Computed values

Crystal  Symmetry  Case  Theory  Result
Zr₂Ta₃C₅  C2/m  Ge dopant on a C site (site 3 of 3), substitution level 1/15  r2SCAN  a-axis length 5.648 Å; lattice constant b 3.261 Å; lattice parameter c 13.44 Å; average distance from the dopant site to its 6 nearest neighbors 2.489 Å; change in cell volume per atom 3.878 %
CaMnGe2O7  C2  F substituting for O (site 2 of 4), 1 in 21  HSE06  a-axis length 6.775 Å; lattice constant b 8.521 Å; lattice parameter c 4.722 Å; change in cell volume per atom 3.261 %
ZrTaCr2O8  Cmmm  -  r2SCAN  a-axis length 6.535 Å; lattice constant b 6.543 Å; lattice parameter c 6.162 Å
MgRh4Zn2Ge  P4/mmm  -  r2SCAN  a-axis length 4.245 Å; lattice parameter c 6.044 Å
KAuCl₄  P2₁/c  Co dopant on an Au site (site 1 of 2), substitution level 1/4  PBEsol  a-axis length 8.590 Å; lattice constant b 6.347 Å; lattice parameter c 12.08 Å; average distance from the dopant site to its 4 nearest neighbors 2.185 Å; change in cell volume per atom -2.483 %
LaCoAl₆  P4/mmm  Ge dopant on an Al site (5-fold site), substitution level 1/24  r2SCAN  a-axis length 4.201 Å; lattice parameter c 8.348 Å; average distance from the dopant site to its 5 nearest neighbors 2.627 Å; change in cell volume per atom -0.525 %
BaGe₆  P2₁/m  -  r2SCAN  a-axis length 4.767 Å; lattice constant b 12.52 Å; lattice parameter c 5.911 Å
ScAuSn  P63mc  -  r2SCAN  a-axis length 4.544 Å; lattice parameter c 7.206 Å; ρ 9.297 g/cm^3; average nearest-neighbor distance 2.783 Å; shortest interatomic contact 2.746 Å
Fe₂Co₃Pd₃  P3m1  Li dopant on a Pd site (next to 6 Co and 6 Pd), 8.33% Li substitution  PBEsol  a-axis length 2.630 Å; lattice parameter c 16.50 Å; average distance from the dopant site to its 12 nearest neighbors 2.620 Å; change in cell volume per atom -0.808 %
Ga₃Al₂P₄Sb  Imm2  -  HSE06  a-axis length 3.963 Å; lattice constant b 3.966 Å; lattice parameter c 28.00 Å; ρ 3.840 g/cm^3; average nearest-neighbor distance 2.407 Å; shortest interatomic contact 2.386 Å
Cu2ZnAsS4  I-42m  Te substituting for S, 1 in 16  r2SCAN  a-axis length 5.369 Å; lattice parameter c 10.95 Å; average distance from the dopant site to its 4 nearest neighbors 2.602 Å; change in cell volume per atom 2.154 %
Ru₃Pt₄NiAl₄  Cm  Cu dopant on a Pt site (next to 3 Al and 5 Ru), substitution level 1/12  r2SCAN  a-axis length 6.788 Å; lattice constant b 3.909 Å; lattice parameter c 15.19 Å; average distance from the dopant site to its 8 nearest neighbors 2.592 Å; change in cell volume per atom -0.453 %
Cu₄NiSi₂S₇  P1  Cd dopant on a Cu site (site 2 of 2), substitution level 1/8  PBEsol  a-axis length 5.250 Å; lattice constant b 6.306 Å; lattice parameter c 8.147 Å; average distance from the dopant site to its 4 nearest neighbors 2.489 Å; change in cell volume per atom 2.783 %
chalcopyrite CuGaTe₂  -  Sn dopant on a Ga site, biaxial ε_∥ = +2% on (001), 12.5% Sn  PBEsol  a-axis length 6.104 Å; lattice parameter c 11.86 Å; average distance from the dopant site to its 4 nearest neighbors 2.894 Å; change in cell volume per atom 1.486 %
CaZr2TeO8  Cmmm  Cl substituting for O (next to 1 Ca, 1 Te and 1 Zr), 1 in 16  r2SCAN  a-axis length 6.884 Å; lattice constant b 6.940 Å; lattice parameter c 6.758 Å; average distance from the dopant site to its 3 nearest neighbors 2.641 Å; change in cell volume per atom 4.719 %
LaCoAs₂  C2/m  -  r2SCAN  a-axis length 5.743 Å; lattice constant b 5.743 Å; lattice parameter c 10.29 Å